Calculated properties

[HSE06 ΔSCF on r²SCAN+rVV10 geometries] a-SiO2 (4.1 Si-CH3/nm²), surface Si atom (bonded to 2 O and C, and to O of the adsorbate; 1.8 Å below the adsorbate-free surface's top heavy atom) beside reacted MeCHO (turned into C3H7O (with CH3 from the slab, on Si)), θ = 0.69 nm⁻² (remark: its lab check passed, but had no case like this; one small patch, and a learned potential made the glass; other products may be lower): core-level Si 2p3/2 binding energy (from the vacuum level of the adsorbate-free surface, calibrated to one measured line) = 107.03 eV, core-level Si 2p3/2 binding-energy shift (relative to the substrate's own line) = -1.08 eV
[r²SCAN ΔSCF on r²SCAN+rVV10 geometries] amorphous Si2N2O with 1.7 NH2, 3.4 OH and 3.4 NH per nm², surface Si atom (bonded to O and 2 N, and to O of the adsorbate; 2.1 Å below the adsorbate-free surface's top heavy atom) beside reacted MeCHO (turned into C2H6NO (with NH2 from the slab, on Si)), coverage 0.85 per nm² (remark: its lab check passed, but had no case like this; one small patch, and a learned potential made the glass; the surface is metastable, as it has a lower form; other products may be lower): core-level Si 2p3/2 binding energy (from the vacuum level of the adsorbate-free surface, calibrated to one measured line) = 107.26 eV, core-level Si 2p3/2 binding-energy shift (relative to the substrate's own line) = 0.60 eV, initial-state part of the Si 2p3/2 shift (relative to the substrate's own line) = 0.53 eV, final-state (screening) part of the Si 2p3/2 shift (relative to the substrate's own line) = 0.07 eV
[PBEsol ΔSCF on r²SCAN+rVV10 geometries] Si(100)-(2×1), with one F on each dimer atom, surface Si atom (bonded to 3 Si, and to Cl of the adsorbate; 1.5 Å below the adsorbate-free surface's top heavy atom) beside reacted ZrCl4 (split into Cl3FZr (with F from the slab, on F) and Cl (on Si)), coverage 0.85 per nm² (remark: its lab check passed, but had no case like this; other products may be lower): core-level Si 2p3/2 binding energy (from the vacuum level of the adsorbate-free surface, calibrated to one measured line) = 106.37 eV, core-level Si 2p3/2 binding-energy shift (relative to the substrate's own line) = 0.74 eV
[PBEsol ΔSCF on r²SCAN+rVV10 geometries] bare CoSi2(111), ending in a Si-Co-Si trilayer, surface Si atom (bonded to 3 Co and 3 Si, and to C of the adsorbate; 0.1 Å below the adsorbate-free surface's top heavy atom) beside intact adsorbed CF3, coverage 0.91 per nm² (remark: its lab check passed, but had no case like this; at best metastable, as a reacted form is lower): core-level Si 2p3/2 binding energy (from the Fermi level, calibrated to one measured line) = 99.23 eV, core-level Si 2p3/2 binding-energy shift (relative to the substrate's own line) = -0.35 eV